DFT results

HISS gives missing O atom near the interface of a HfO2 film on GaAs(110) (5.4 Å into the amorphous HfO2 from interface 1, the upper (110) face of GaAs against HfO2, at a site bonded to 3 Hf, Fermi level at the VBM of GaAs, against O2 molecules) (remark: one site in one model; not converged with the cell's size; a lower structure may be missing; not checked against measurements) a defect formation energy in charge state +2 of 4.37 eV.

RPBE//rev-vdW-DF2 gives SiHI2 adsorbed on Si-terminated MnP-type RhSi(011) (axes b < a < c) precovered with 4.4 CH2CHCH2 per nm² (1.58 nm² cell) (remark: the same calculation in rev-vdW-DF2 missed its lab check on clean surfaces; the layer rearranges into a higher form than its reference, and a lower one may exist) an energy of formation from HI(g), SiH4(g) and H2(g) of -0.37 eV.